Within r2SCAN+U, the (10-1) surface of Fe7Al(PO4)8 (P1) (remark: perhaps lowered by a distortion) is found to have a surface energy of 0.7 J/m2. a (011)-oriented O4TiV2 surface (P-1, no. 2) was studied in r2SCAN+U+rVV10, where its surface energy equals 1.6 J/m2. a (10-14)-oriented ordered Sn0.8Ge0.2Te0.8Se0.2 surface (R3m, no. 160) was studied in r²SCAN, where its surface energy equals 0.2 J/m2. Within r²SCAN, a (40-3)-oriented As3Sr2Zn2 surface (C2/m, no. 12) is found to have a surface energy of 0.7 J/m2. a (131)-oriented AgLaSi2 surface (Cmcm, no. 63) was studied in PBEsol, where its surface energy equals 1.1 J/m2. Within r2SCAN+rVV10, a (001)-oriented AlCl6I3 surface (C2/c, no. 15) is found to have a surface energy of 0.2 J/m2. Within r²SCAN, the (0001) surface of LaAl2Ge2 (P-3m1) is found to have a surface energy of 0.8 J/m2. a (311)-oriented Nb5O15Sr4 surface (C2/m, no. 12) was studied in r²SCAN, where its surface energy equals 1.3 J/m2. The (112) surface of MgInAlO4 (Cmcm) was studied in r²SCAN, where its surface energy equals 1.2 J/m2. a (10-10)-oriented WC-type NV surface (P-6m2, no. 187) was studied in r²SCAN, where its surface energy equals 3.5 J/m2. a (100)-oriented As4Te4 surface (P2_1/c, no. 14) was studied in r2SCAN+rVV10, where its surface energy equals 0.2 J/m2. a (100)-oriented α-MnS surface was studied in r2SCAN+U+rVV10, where its surface energy equals 0.6 J/m2. a (11-28)-oriented PRbZn surface (P6_3/mmc, no. 194) was studied in r²SCAN, where its surface energy equals 0.5 J/m2. The (111) surface of Mn5Al8 (I-43m) was studied in r²SCAN, where its surface energy equals 1.7 J/m2. Within r²SCAN, a (100)-oriented Ba3N4W surface (Pbca, no. 61) is found to have a surface energy of 0.6 J/m2. The (111) surface of KCdCl3 (Pnma) was studied in r2SCAN+rVV10, where its surface energy equals 0.4 J/m2. a (112)-oriented Be15MnP32Sn16 surface (P-4, no. 81) was studied in r²SCAN (remark: may be polar), where its surface energy equals 1.0 J/m2. a (110)-oriented Heusler AlNi2Ta surface (no spin) was studied in r²SCAN, where its surface energy equals 2.2 J/m2. Within r²SCAN, a (110)-oriented O3PaTl surface (Pm-3m, no. 221) is found to have a surface energy of 0.9 J/m2. Within r²SCAN, a (010)-oriented Al2CdPt surface (Cmcm, no. 63) is found to have a surface energy of 1.0 J/m2. When O2Si (phase not stated) is measured, the mean surface energy is 0.287 J/m² (surface free energy in vacuo). a (111)-oriented keatite O2Si surface was studied in r²SCAN (remark: may be polar), where its surface energy equals 2.0 J/m2. a (101)-oriented Hg2MgTe3 surface (Cc, no. 9) was studied in r²SCAN, where its surface energy equals 0.2 J/m2. Within PBEsol, a (111)-oriented GaNiSn5Y2 surface (Amm2, no. 38) (no spin) is found to have a surface energy of 1.0 J/m2. The (0001) surface of AgAsS2 (R-3) was studied in r²SCAN, where its surface energy equals 0.2 J/m2. Within r2SCAN+rVV10, a (100)-oriented GaLiMgPd surface (F-43m, no. 216) is found to have a surface energy of 1.3 J/m2. Within r²SCAN, a (013)-oriented CoNiZr surface (Imma, no. 74) is found to have a surface energy of 2.2 J/m2. The (10-1) surface of Ti3Pd7 (C2/m) was studied in r²SCAN, where its surface energy equals 2.0 J/m2. a (12-1)-oriented Mg7PbS24Zn16 surface (Pm, no. 6) was studied in r²SCAN, where its surface energy equals 0.5 J/m2. Within r²SCAN, a (10-10)-oriented Ir2MoTi3 surface (P-3m1, no. 164) is found to have a surface energy of 3.0 J/m2. Within r²SCAN, the (001) surface of Ba2Pd9Sb3 (C2/c) is found to have a surface energy of 0.9 J/m2. a (100)-oriented ordered ZnTe0.2Se0.8 surface (I-4, no. 82) was studied in LDA, where its surface energy equals 0.6 J/m2. Within r²SCAN, the (1-11) surface of Mg7NiIn8F40 (P-1) is found to have a surface energy of 0.7 J/m2.